r2SCAN+rVV10 and r2SCAN run on Ge4Se3S in No. 2 finished: strongest infrared line wavenumber = 165 cm^-1, highest infrared intensity among the vibrational modes = 576 km/mol, total infrared intensity = 2687 km/mol, ω_LO,max = 294 cm^-1
r2SCAN+rVV10 run on Ca3Sn2S7 in P63, at 300 K finished: a-axis lattice thermal conductivity = 1.8 W/(m·K), phonon thermal conductivity along b = 1.8 W/(m·K), κ_lat (c axis) = 4.8 W/(m·K)
r2SCAN and HSE06 run on Ba3Er2Cu2PtO10 in No. 12 finished: total (electronic + ionic) dielectric constant = 14.5
r2SCAN meta-GGA run on ZnWN2 in No. 194, calculated at 600 K finished: lattice component of thermal conductivity (κ_l) = 7.1 W/(m·K), isotopically pure lattice thermal conductivity = 7.2 W/(m·K), lattice thermal conductivity at a grain size of 100 nm = 6.3 W/(m·K), thermal diffusivity due to phonons = 1.8 mm²/s, constant-volume heat capacity = 3.89 MJ/(m³ K), anharmonic linewidth/frequency (heat-capacity-weighted, %) = 3.2